Calculated properties

Q: What does HSE06 on r²SCAN geometries give for an In atom (bonded to 5 O at 2.05 to 2.23 Å) in amorphous In2O3 (defect-free, quenched sample 7) (remark: such values missed their lab check, which had only other elements; a learned potential made the glass)?
A: The C_Q(¹¹⁵In) is 318 MHz.

Q: What does HSE06 on r²SCAN geometries give for an In atom (bonded to 5 O; 3.69 Å from the defect) at interstitial H (charge -1; as H on metal; nearest metals In at 1.8 Å, In at 1.9 Å, In at 3.0 Å, In at 3.5 Å and Zn at 3.6 Å) in amorphous In-Zn oxide (In:Zn = 5:1) (remark: such values missed their lab check, which had only other elements; a learned potential made the glass; usually not the lowest form at this charge)?
A: The C_Q(¹¹⁵In) is 229 MHz.

Q: What does DFT-r2SCAN give for an In atom (bonded to 6 O; 2.74 Å from the defect) at interstitial H (charge +1; as a hydroxyl; nearest metals In at 2.7 Å, In at 2.7 Å, In at 2.7 Å, In at 3.2 Å and In at 3.2 Å) in amorphous phase of In-Ga-Zn-O with 10:1:1 cation stoichiometry (remark: such values missed their lab check, which had only other elements; a learned potential made the glass; the structure isn't a minimum in HSE06)?
A: The C_Q(¹¹⁵In) is 306 MHz and the quadrupolar asymmetry is 0.32.

Q: What does HSE06 on r²SCAN geometries give for an In atom (bonded to 4 O; to 5 O without the defect; 2.04 Å from the defect) at an O vacancy with one H 2.5 Å away (charge -1; as H on metal; the missing O was bonded to 4 In; the metals nearest to the vacant site are In at 1.9 Å, In at 2.0 Å, In at 2.0 Å, In at 2.4 Å and In at 3.7 Å) in amorphous phase of In-Ga-Zn-O with 4:1:1 cation stoichiometry (remark: such values missed their lab check, which had only other elements; a learned potential made the glass; the structure isn't a minimum in HSE06; it may ionize in a larger cell; metals trap two of the electrons, and in HSE06 such forms are almost never as stable as charge +1; includes a lasting rearrangement of the glass)?
A: The C_Q(¹¹⁵In) is 197 MHz.

Q: What does DFT-r2SCAN give for an In atom (bonded to 4 O and 1 H; to 5 O without the defect; 2.12 Å from the defect) at an O vacancy holding one H (charge +1; as H on metal; the missing O was bonded to 1 In and 2 Ga; nearest metals Ga at 1.9 Å, In at 2.2 Å, Ga at 2.4 Å, Ga at 2.9 Å and Ga at 3.5 Å) in amorphous In-Ga oxide (In:Ga = 1:1) (remark: such values missed their lab check, which had only other elements; a learned potential made the glass)?
A: The C_Q(¹¹⁵In) is 144 MHz and the quadrupolar asymmetry is 0.69.

Task: estimate the DFT-r2SCAN result for an In atom (bonded to 5 O at 2.02 to 2.22 Å) in a-InGaO (In:Ga = 2:1) (defect-free quenched configuration #7) (remark: such values missed their lab check, which had only other elements; a learned potential made the glass).
Answer: C_Q(¹¹⁵In) 319 MHz and quadrupolar asymmetry 0.53

Q: What does LAK on r²SCAN geometries give for an In atom (bonded to 5 O; to 4 O without the defect; 2.99 Å from the defect) at interstitial H (charge -1; as a hydroxyl; nearest metals Ga at 2.4 Å, Ga at 2.4 Å, In at 3.0 Å, In at 3.0 Å and Zn at 3.3 Å) in amorphous In-Ga-Zn oxide (In:Ga:Zn = 3:1:1) (remark: such values missed their lab check, which had only other elements; a learned potential made the glass; metals trap two of the electrons, and in HSE06 such forms are almost never as stable as charge +1; includes a lasting rearrangement of the glass)?
A: The C_Q(¹¹⁵In) is -252 MHz.

Task: estimate the DFT-r2SCAN result for an In atom (neighbours O at 2.05, 2.08, 2.12, 2.18 and 2.21 Å; nearest metal In at 3.03 Å; 2.67 Å from the defect) at interstitial H (charge +1; as a hydroxyl; nearest metals In at 2.6 Å, In at 2.7 Å, In at 2.7 Å, Zn at 2.9 Å and Ga at 2.9 Å) in amorphous phase of In-Ga-Zn-O with 5:1:6 cation stoichiometry (remark: such values missed their lab check, which had only other elements; a learned potential made the glass; includes a lasting rearrangement of the glass).
Answer: C_Q(¹¹⁵In) -250 MHz and quadrupolar asymmetry 0.38